DFT results

Within DFT (PBEsol), chemical (antisite) disorder in iron disilicide (P4/mmm) (Bragg–Williams order parameter 0.74, with 1 for perfect order and 0 for complete disorder, initialized ferromagnetically) (remark: not fully relaxed) is found to have a shortest distance from Fe to the nearest Fe of 2.32 Å, a shortest distance from Fe to the nearest Si of 2.14 Å and a shortest distance from Si to the nearest Si of 2.27 Å.